Computed values

MoRu3Si4 (R3) was studied in r2SCAN+SOC, where its volume equals 13.3 A^3/atom. Ni₃O₆Pt (R3) was studied in TM, where its volume equals 9.8 A^3/atom.